Calculated properties

[SOGGA] (112̄0)-oriented CoNiCu₃ surface in No. 160, 6.2 Å thick layer: magnetic moment = 0.41 Bohr magnetons per atom
[DFT-PBEsol] pyrite-type ruthenium oxide, Al at the Ru position (Al(Ru)), 1/8 substitution: DOS near E_F (about ±0.4 eV) = 0.554 states/eV per atom
[DFT-HSE06] (010)-oriented CaAuBiSe₃ surface in No. 11, 8.1 Å thick layer: calculated lowest direct band-gap energy E_dir = 1.837 eV
[SCAN+rVV10] MgMnCr₄Se₈ in No. 119: largest atomic spin magnetic moment = 4.350 μ_B
[DFT-HSE06] BaCaAuO₂Cl in No. 10: calculated band gap = 3.57 eV
[HISS] GaSF in Pnnm, sheet, 3 layers: electron affinity χ = 4.47 eV
[DFT-r2SCAN] Sr₃Mg₂ in No. 127: lattice parameter along the a axis = 9.334 Å, c-axis length = 4.900 Å
[DFT-r2SCAN] molybdenum monophosphide (MoP) in No. 156, Ca at the Mo position (Ca(Mo)), 1/18 substitution: lattice parameter along the a axis = 3.266 Å, c-axis length = 3.195 Å, average bond length at the dopant site (6 nearest neighbors) = 2.597 Å, change in average atomic volume = 2.342 %
[DFT-PBEsol] L12 TaRh₃, Mn at the Ta position (Mn(Ta)), 1/8 substitution: substitutional energy = 2.39 eV
[PET-MAD-S 1.6 (machine-learned potential)] Ag2Te3 in Immm, (001) surface, 9.9 Å film: surface energy σ = 0.10 J/m²
[DFT-PBEsol] Nb₄MnFe₅Al₂ in No. 38: DOS near E_F (about ±0.4 eV) = 0.943 states/eV per atom, spin polarization around the Fermi energy = 19.70 %, modulus of rigidity (Hill average) = 107.2 GPa, E_Hill = 274.9 GPa, max. Γ phonon freq. (computed cell) = 449.9 cm^-1, largest atomic spin magnetic moment = 1.568 μ_B
[DFT-HSE06] BiNbO4 in I41/a: lattice parameter along the a axis = 5.312 Å, c-axis length = 11.36 Å, density = 7.583 g/cm³, mean distance to the closest neighbouring atom = 1.955 Å, smallest interatomic separation = 1.860 Å; vs measured: BiNbO4 (phase not stated): density 7.297 g/cm³ (from XRD lattice parameters)
[r²SCAN+D4] 3R-copper(I) aluminate, S at the O position (S(O)), 1/14 substitution: calculated width of the largest electronic gap close to E_F = 2.155 eV, calculated E_LUMO − E_HOMO = 2.155 eV
[DFT-r2SCAN] Ca₂RhAl₃ in No. 166, neutral vacancy on the Rh sublattice (V(Rh)), simulation box of 24 atoms: DOS near E_F (about ±0.4 eV) = 0.480 states/eV per atom
[DFT-HSE06] Ag3AuS2 in Ibam, (010) surface, 19.0 Å film: calculated band gap = 1.83 eV
[rSCAN] copper(I) hydride (CuH) in No. 186, (112̄0)-oriented surface, 5.7 Å thick layer: electron affinity χ = 3.38 eV
[DFT-r2SCAN] (110)-oriented CoPt₃ surface in No. 47, 6.6 Å thick layer (remark: doubtful): spin polarization around the Fermi energy = -55.80 %
[DFT-r2SCAN] (001)-oriented MgScGa surface in No. 62, 16.6 Å thick layer: DOS near E_F (about ±0.2 eV) = 0.645 states/eV per atom
[DFT-PBEsol] Ge₂STe in No. 160: volume = 22.4 Å³ per atom
[HISS] Cr₂TaNbC₄ in No. 166: calculated band gap = 0.00 eV
[DFT-PBEsol] MnCo₄Al₃ in No. 166: volume = 11.2 Å³ per atom
[DFT-HSE06] Fe₂MnSnN in No. 123: DOS near E_F (about ±0.4 eV) = 0.211 states/eV per atom, spin polarization around the Fermi energy = -23.46 %, largest atomic spin magnetic moment = 3.479 μ_B
[MACE-MPA-0 (machine-learned potential)] Sc₂Cu₂Bi in No. 127 (remark: without LO-TO splitting): maximum zone-center phonon frequency (no LO-TO splitting) = 215 cm^-1
[DFT-r2SCAN] (110)-oriented HfPd₄Au₄ surface in No. 139, 12.2 Å thick layer: mean distance to the closest neighbouring atom = 2.783 Å, film thickness (nucleus to nucleus) = 10.15 Å, smallest interatomic separation = 2.745 Å
[v2-sregTM] Pd3Ni4Ge4 in Imm2: DOS near E_F (about ±0.4 eV) = 0.423 states/eV per atom
[DFT-PBEsol] CoNi₄Cu₃ in No. 156, Ag at the Cu position (Ag(Cu)) (next to 3 Co and 9 Cu), doped with 8.33% silver (remark: doubtful: differences from other cells or methods may come from unequal k-meshes, smearings or other settings): total spin moment per cell = 15.11 μ_B
[DFT-r2SCAN] CoPtGe4 in R-3m, (11-20) surface, 8.1 Å film: surface energy σ = 1.05 J/m²
[DFT-HSE06] (110)-oriented Sr₂InSn surface in No. 225, 5.6 Å thick layer (remark: doubtful): DOS near E_F (about ±0.2 eV) = 0.608 states/eV per atom
[DFT-HSE06] ZrIr₂In in No. 139 (remark: doubtful: it includes the strain energy of another functional's geometry): formation energy per atom = -0.82 eV/atom
[HSE06+D3] ZrSHCl in R3m: calculated band gap = 3.05 eV
[MACE-MPA-0 (machine-learned potential)] Ag₂GaBSe₄ in No. 82, Al at the Ga position (Al(Ga)), 1/4 substitution: substitutional energy = -0.60 eV
[SevenNet-l3i5 (machine-learned potential)] Mg₅Zn₂O₇ in No. 71: bulk elastic modulus = 150 GPa